r²SCAN ΔSCF on r²SCAN+rVV10 geometries gives a surface Mo atom (bonded to 10 Mo, and to F of the adsorbate; level with the adsorbate-free surface's top heavy atom; one of 3 alike) beside adsorbed atomic F on bare Mo(110) (coverage 0.89 per nm²) (remark: its lab check passed, but had no case like this) a binding energy of the Mo 3d5/2 photoemission line (zero at the Fermi level, calibrated using one measured line) of 227.82 eV, a Mo 3d5/2 CLS relative to the substrate component of -0.07 eV, a Mo 3d5/2 BE shift from the substrate line (initial-state part only) of 0.12 eV and a final-state component of the Mo 3d5/2 CLS (referenced to the substrate line) of -0.19 eV.